DFT results

hybrid DFT (HSE06) predicts that Ta2TiNi3Al18 in C2 has a calculated bandgap of 0.00 eV.
hybrid DFT (HSE06) predicts that the (100) surface of Pt2PdB in Cmcm (6.7 Å film) has a calculated bandgap of 0.00 eV.
DFT (PBEsol) predicts that the (11-20) facet of rhombohedral BaPtAl₂ intermetallic in R3m, rhombohedral (slab thickness = 4.4 Å) has a calculated bandgap of 0.00 eV.
DFT (r2SCAN) predicts that the (11-20) facet of rhombohedral Mo₂Ru₄CuAl intermetallic in R-3m, rhombohedral (slab thickness = 10.6 Å) has a calculated bandgap of 0.00 eV.